DFT results

Calculations on the gas-phase reaction [WCl5]2 → 2 WCl5 with a collision-limit estimate on r2SCAN-D4//PBE0-D3(BJ) (remark: not checked against measurements; a ground state's spin is unsure; spin-orbit coupling is treated only roughly) yield a log10 of the upper limit to the high-pressure-limit rate constant (s⁻¹) at 200 °C of 12.5. Calculations on reacted ClF3 (split into Cl (on Si) and 3 × F (on Si)) on bare NiSi(010), in the setting Pnma, whose b is the shortest axis (coverage 0.89 per nm²) with r2SCAN on r2SCAN+rVV10 geometries (remark: the thin slab distorts; the surface is metastable, as it has a lower form; other products may be lower) yield a post-adsorption work function φ of 5.48 eV. With HSE06 on r2SCAN geometries, we obtain for an In atom (neighbours O at 2.05, 2.06, 2.16, 2.25 and 2.42 Å; nearest metal Ga at 3.04 Å; 2.44 Å from the defect) at an O vacancy (charge +1; the missing O was bonded to 3 In; nearest metals In at 2.0 Å, In at 2.0 Å, In at 2.4 Å, Ga at 3.2 Å and In at 3.5 Å) in a-In-Ga-O (cation ratio In:Ga = 1:1) (remark: a learned potential made the glass; this form is never the stable one in HSE06) a s-orbital spin population in the atom's PAW sphere of 0.008 electrons, a p-projected spin density integrated over the atomic PAW sphere of 0.003 electrons and a d-projected spin population within the atomic PAW sphere of 0.001 electrons. Calculations on an O atom (bonded to 3 In; 2.94 Å from the defect) at an O vacancy (charge +2; the missing O was bonded to 3 In; nearest metals In at 2.3 Å, In at 2.5 Å, In at 3.0 Å, In at 3.2 Å and In at 3.5 Å) in amorphous oxide with a metal composition of In:Ga:Zn = 10:1:1 with DFT (r2SCAN) (remark: such values missed their lab check; a learned potential made the glass) yield a ¹⁷O quadrupolar coupling constant C_Q of 5.20 MHz and an EFG asymmetry parameter η of 0.32. Calculations on one Cu adatom on free-standing monolayer 1H-MoS₂ with one Mo replaced by Re with rev-vdW-DF2 on r2SCAN+rVV10 geometries (remark: the same calculation in r2SCAN+rVV10 missed its lab check) yield an Eb at the lowest-energy site, relative to the free atom (positive = bound) of 1.41 eV, a relative energy of the permeation transition state (reference: isolated atom) of 1.92 eV, an energy of the lowest-energy site referenced to the adatom on the pristine sheet of -0.06 eV and a relative energy of the pass-through transition state (zero: adatom on pristine sheet) of 3.28 eV. Calculations on wurtzite ZnO with Cd on 50% of the cation sites (stress-free, one quasi-random Zn24Cd24O48 cell) with DFT (r2SCAN) (remark: the same calculation in r2SCAN+rVV10 missed its lab check; the gap is narrow, which makes responses unsure) yield an optical dielectric constant normal to the c-axis of 5.77 and a high-frequency dielectric constant parallel to the c axis of 5.64. Calculations on O⁺ fragment ion production via e⁻ + SO₂Br₂ → SOBr₂ + O⁺ + 2e⁻ in the gas phase with r2SCAN-D4//ωB97X-D3(BJ) (remark: not checked against measurements) yield a 0 K thermochemical threshold energy of 17.72 eV. Calculations on a substitutional Ge impurity complexed with a monovacancy in Si (silicon) (charge -1, spin 3/2, about C3v symmetry, nucleus: Si with 4 Si at 2.36 to 2.37 Å, 2.36 Å from the atom with the most spin, mean of 6 alike) with PBEsol on HSE06 geometries (remark: the ground state is unsure; the isotropic part lacks core polarization) yield an isotropic part of the ²⁹Si hyperfine tensor of -3.13 MHz and a silicon-29 dipolar hyperfine coupling constant (A∥ − A_iso)/2 of -1.33 MHz. Calculations on the aqueous SiH(SiH₃)₂-GeH₃ + OH⁻ reaction (Si–Ge cleavage, SiGe cluster model) (3 further explicit waters, etchant at 1 mol/L, associative path) with ωB97M-V/SMD//B3LYP-D4 (remark: this method missed its lab check) yield a G_rel of the reactant complex (RC) at 25 °C, with the infinitely separated reactants set to zero of 32.0 kJ mol⁻¹, a Gibbs free energy change at 25 °C from the separated reactants to transition state 1 (Si-O bond-forming step) of 52.4 kJ mol⁻¹, a free-energy difference at 25 °C (first intermediate, an adduct, minus separated reactants) of 23.0 kJ mol⁻¹, a ΔG(isolated reactants → transition state 2) for cleavage of the Si–Ge bond at 25 °C of 56.8 kJ mol⁻¹, a G_rel of intermediate 2 after bond scission and attachment of a new group to the center (25 °C, reference: separated reactants) of 15.9 kJ mol⁻¹ and a ΔG(separated reactants → H-transfer TS3) at 25 °C of 36.3 kJ mol⁻¹. Calculations on an O atom (bonded to 3 In and 1 Zn at 2.07 to 2.23 Å) in amorphous In-Ga-Zn oxide (In:Ga:Zn = 5:1:3) (defect-free, quenched sample 3) with LAK on r2SCAN geometries (remark: such values missed their lab check; a learned potential made the glass) yield a ¹⁷O quadrupolar coupling constant C_Q of 1.99 MHz. Calculations on a Zn atom (neighbours O at 1.93, 2.01, 2.03, 2.11 and 2.38 Å; H at 1.89 Å; nearest metal Zn at 2.76 Å; 1.89 Å from the defect) at interstitial H (charge 0; as H on metal; nearest metals Zn at 1.8 Å, Zn at 1.9 Å, Zn at 2.4 Å, In at 2.6 Å and In at 2.9 Å) in amorphous In-Zn oxide (In:Zn = 2:1) with LAK on r2SCAN geometries (remark: a learned potential made the glass; the structure isn't a minimum in HSE06; the isotropic part lacks core polarization; this form is never the stable one in HSE06) yield a zinc-67 isotropic hyperfine constant of -32.1 MHz, a principal ⁶⁷Zn hyperfine coupling constant of smallest magnitude of -21.2 MHz, an intermediate-magnitude principal value of the ⁶⁷Zn hyperfine tensor of -30.8 MHz and a ⁶⁷Zn hyperfine coupling Azz (largest-magnitude principal value) of -44.2 MHz. With hybrid DFT (HSE06), we obtain for Ge replacing Al complexed with H in an interstitial position in corundum (aluminum oxide) (charge -1, spin 1/2, about C3 symmetry, nucleus: O with 4 Al at 1.84 to 1.99 Å, 5.09 Å from the atom with the most spin, mean of 3 alike) an isotropic ¹⁷O hyperfine constant A_iso of -3.28 MHz, a ¹⁷O anisotropic hfi parameter (A∥ − a)/2 of -0.55 MHz, a ¹⁷O quadrupole coupling constant of 2.77 MHz, an EFG asymmetry parameter η of 0.47, a net spin within the atom's Voronoi cell of 0.003 electrons and a p-projected spin magnetization within the atom's PAW sphere of 0.002 electrons. With rev-vdW-DF2, we obtain for Cd substitutional at the Ga site of freestanding single-layer GaSe a favored charge state with the Fermi energy at the gap centre of -1 e. Calculations on an isolated pair of neutral Sc and Ta atoms (lowest electronic state found, relative to the separate atoms) with scalar-relativistic CCSD(T) (remark: not checked against measurements; lacks spin-orbit coupling, which matters here) yield a two-body interaction energy at 1 Å separation of 134.9 eV, a two-body interaction energy at 1.1 Å separation of 84.90 eV, a two-body interaction energy at 1.2 Å separation of 53.97 eV, a two-body interaction energy at 1.3 Å separation of 33.57 eV, a two-body interaction energy at 1.4 Å separation of 20.25 eV and a two-body interaction energy at 1.5 Å separation of 11.71 eV. With transition-state theory on r2SCAN+rVV10, we obtain for the reaction O-H* + APTES → O-Si(OEt)2(C3H8N)* + EtOH (APTES = (3-aminopropyl)triethoxysilane) on a-HfO₂ with an OH site density of 6.7 sites/nm² (1.19 nm² cell, gas at 10 Pa) (remark: not checked against measurements; one patch of a glass that a learned potential made; with estimated vibrations) an activation energy from the local Arrhenius slope for gaseous product desorption at 250 °C of 0.61 eV, a log₁₀ of the Arrhenius prefactor for desorption of the gaseous reaction product, in s⁻¹, at 250 °C of 16.3 and a log10 of the desorption rate constant of the gaseous product in s⁻¹ at 250 °C of 10.4. With optB88-vdW//r2SCAN+rVV10, we obtain for the reaction [C4H4N]* + Ru(tmm)(CO)3 → [C4H4N]Ru(tmm)(CO)2* + CO (Ru(tmm)(CO)3 = tricarbonyl(trimethylenemethane)ruthenium) at a full inhibitor layer of pyrrole (bound by pyrrole → C4H4N* + ½ H2; 3.9 per nm²), less one molecule per cell, on clean (100)-oriented TiN surface (1.78 nm² cell) (remark: not checked against measurements) a reaction energy from the separated reactants to the adsorbed products of 0.28 eV and an energy of the separated products relative to the separated reactants of -0.07 eV. Calculations on MoO₂Br₂* → MoOBr₂* + O* on the Si-terminated (101̄1) surface of hexagonal MoSi₂ with r2SCAN+rVV10//rev-vdW-DF2 (remark: the same calculation in rev-vdW-DF2 missed its lab check) yield an Ea from the adsorbed reactant of 0.85 eV and a transition-state energy relative to the gas-phase reactant of -3.03 eV. With scalar-relativistic r2SCAN, we obtain for the Zn–Nb pair (neutral atoms, isolated) (lowest electronic state found) a HOMO eigenvalue at an interatomic distance of 2.2 Å of -3.45 eV, a HOMO eigenvalue at an interatomic distance of 2.4 Å of -3.51 eV and a HOMO eigenvalue at an interatomic distance of 2.6 Å of -3.92 eV. With r2SCAN-D4//PBE0-D3(BJ), we obtain for the gas-phase reaction Y(OEt)3 + NH3 → Y(NH2)(OEt)2 + EtOH (remark: not checked against measurements; the saddle lies below the separated products; the reactants first form a complex; the barrier from the reactants' complex may be much higher) an apparent enthalpy barrier of the single step at 298 K, relative to infinitely separated reactants of -32.3 kJ mol⁻¹. Calculations on a Ga atom (bonded to 4 O; 3.03 Å from the defect) at interstitial H (charge -1; as H on metal; nearest metals In at 1.8 Å, In at 2.0 Å, Ga at 3.0 Å, Ga at 3.0 Å and In at 3.1 Å) in amorphous InGaZnO4 with LAK on r2SCAN geometries (remark: such values missed their lab check; a learned potential made the glass; usually not the lowest form at this charge; includes a lasting rearrangement of the glass) yield a ⁷¹Ga NMR quadrupolar coupling parameter C_Q of 16.3 MHz. Calculations on P replacing C complexed with O in an interstitial position in 4H-silicon carbide (P6₃mc, No. 186) (4H polytype, charge -1, on the C site with 4 Si at 1.89 Å) with DFT (r2SCAN) (remark: such values missed their lab check; the frozen core may make Si's shifts 10 to 20% too large) yield a defect-induced change in the 2p binding energy of one silicon atom 0.3 Å from the center of the defect (initial-state model, relative to the perfect crystal) of -0.75 eV, a Si 2p core-electron binding energy shift ΔCEBE referenced to defect-free bulk (initial-state model, mean of 2 atoms at a distance of 3.0 Å from the defect centre) of -0.55 eV, a defect-induced change in the 2p binding energy of one silicon atom 3.1 Å from the center of the defect (initial-state model, relative to the perfect crystal) of -0.39 eV, a Si 2p core-electron binding energy shift ΔCEBE referenced to defect-free bulk (initial-state model, mean of 3 atoms at a distance of 3.3 Å from the defect centre) of -0.22 eV, a defect-induced change in the 2p binding energy of one silicon atom 4.3 Å from the center of the defect (initial-state model, relative to the perfect crystal) of -0.39 eV and a defect-induced change in the 2p binding energy of one silicon atom 5.3 Å from the center of the defect (initial-state model, relative to the perfect crystal) of -0.69 eV. With HSE06 (relaxed in HSE06), we obtain for N on O's site in amorphous In-Ga-Zn oxide (In:Ga:Zn = 4:2:3) (at an O site originally bonded to Zn at 1.90 Å, In at 2.05 Å, In at 2.19 Å) (remark: a learned potential made the glass; not checked against measurements, and a related check on crystals missed; one site in one model; may include the glass's own relaxation) a (1+/0) charge transition level below the CBM of 0.45 eV, a (0/1-) charge transition level below the CBM of 0.69 eV, a (1+/1-) charge transition level above the VBM of 1.77 eV, a (1+/0) charge transition level above the VBM of 1.88 eV and a (0/1-) charge transition level above the VBM of 1.65 eV. With DFT (LDA), we obtain for TiO₂ (anatase, 8 f.u.) with Ti partially replaced by 1 Gd and 1 Ta (lowest arrangement found, stress-free, space group P1, the ideal anatase cell's axes a ≤ b, single domain at 0 K and fixed strain) (remark: the same calculation in r2SCAN+rVV10 missed its lab check; the cell is polar, so this may be a frozen ferroelectric's response) a smallest principal static dielectric constant εs,min of 22.1, an intermediate principal static dielectric constant of 45.5 and a highest principal value of the static permittivity tensor of 91.3. With PBE0-D3(BJ)//ωB97X-D3(BJ), we obtain for gaseous WFCl4 (name: tetrachlorofluorotungsten) (remark: not checked against measurements) a vertical ionization energy of 8.88 eV, an adiabatic ionisation energy of 8.60 eV, a vertical electron affinity EA_v of 2.86 eV, an AEA of 3.12 eV and a first VDE of the corresponding monoanion of 3.44 eV. Calculations on chlorine substituting for aluminum at the Σ9 (221)[11̄0] symmetric tilt grain boundary in CsCl-type NiAl (one solute atom per 0.74 nm²) with DFT (r2SCAN) (remark: not checked against measurements; the cut leaves faces that lie above the crystal's plain ones) yield a solute-induced change in the work of separation per solute atom in the Rice-Wang model, lowest-energy site on either fracture surface (negative = embrittling) of -4.09 eV, a work of separation with solute minus that without, per area (solute at the most stable site of either fracture surface) of -0.89 J/m² and a fracture-surface segregation energy, lowest over the sites of both surfaces, relative to substitutional solute in bulk NiAl (negative = attractive) of -5.82 eV. With r2SCAN+rVV10, we obtain for a surface Al atom (bonded to 6 Ru and 4 Al, and to C of the adsorbate; level with the adsorbate-free surface's top heavy atom) beside reacted ZnMe2 (split into CH3Zn (on Ru) and CH3 (on Al and Ru)) on RuAl(110) (clean surface) (coverage 1.00 per nm²) (remark: other products may be lower) a shortest Al–Ru bond length of 2.56 angstrom, a length of the longest aluminum–ruthenium bond of 2.62 angstrom, a lower end of the Al–Al bond-length range of 2.92 angstrom, a maximum bond distance r_max(Al–Al) of 2.99 angstrom and an interatomic distance of the Al-C bond (substrate to adsorbate) of 2.32 angstrom. With rev-vdW-DF2//r2SCAN+rVV10, we obtain for the reaction [C2H3O2]* + HfCpCl3 → Cl* + [C2H3O2]Hf(C5H5)Cl2 (HfCpCl3 = trichloro(cyclopentadienyl)hafnium) at a full inhibitor layer of acetic acid (bound by AcOH + OH* → C2H3O2* + H2O; 3.4 per nm²), less one molecule per cell, on a-SiO₂ with an OH site density of 4.1 sites/nm² (1.45 nm² cell) (remark: not checked against measurements; one patch of a glass that a learned potential made; the slab has a lower form) a reaction energy from the separated reactants to the adsorbed products of -0.56 eV and an energy of the separated products relative to the separated reactants of 0.26 eV. Calculations on gas-phase Si₂H₅Cl fragmenting into SiH₃SiHCl and atomic hydrogen (parent molecule: chlorodisilane) with ωB97M-V//ωB97X-D3(BJ) (remark: not checked against measurements) yield a ΔE_diss(0 K) of 3.77 eV. Calculations on one CO₂ molecule on suspended single-layer h-BN with a tetravacancy (one N plus its three neighbors) whose 6 edge atoms are substituted with O (in its physisorption well) with r2SCAN+rVV10 yield a closest C(molecule)···B(sheet) contact of 3.31 angstrom, a closest C(molecule)···O(sheet) contact of 3.15 angstrom, a longest C-O bond length in the molecule of 1.171 Å, a greatest distance by which a membrane atom is displaced of 0.08 angstrom and a total spin magnetic moment of 0.00 μ_B. With r2SCAN+rVV10, we obtain for antipolar orthorhombic (Pbca) Hf0.5Zr0.5O2 with Al on 18.8% of the cation sites and compensating vacancies on 4.69% of the O sites (stress-free, one quasi-random Hf13Zr13Al6O61 cell) an ECN of Al of 4.9, a mean bond length around Al of 1.877 angstrom, an ECN of Hf of 6.4, a mean bond length around Hf of 2.117 angstrom, an ECN of Zr of 6.5 and a mean bond length around Zr of 2.133 angstrom. With DD-r2SCAN, we obtain for Fe on Ga's site in β-Ga2O3 (C2/m) (on the Ga site with 6 O neighbours at a mean 2.00 Å, net spin 5 μB at charge 0 and 4 μB at charge -1) (remark: this level is far from its measurements) a configuration coordinate displacement ΔQ for the 0/-1 transition of 1.45 amu^½ Å and a largest atom displacement on changing charge state, 0/-1 of 0.14 angstrom. With HSE06 on r2SCAN geometries, we obtain for an O atom (bonded to 4 Zn; 3.56 Å from the defect) at an O vacancy holding one H (charge +1; as H on metal; the missing O was bonded to 4 Zn; nearest metals Zn at 2.1 Å, Zn at 2.3 Å, Zn at 2.4 Å, Zn at 2.6 Å and Zn at 3.3 Å) in amorphous oxide with a metal composition of In:Ga:Zn = 1:1:4 (remark: such values missed their lab check; a learned potential made the glass; includes a lasting rearrangement of the glass) a ¹⁷O quadrupolar coupling constant C_Q of -2.19 MHz.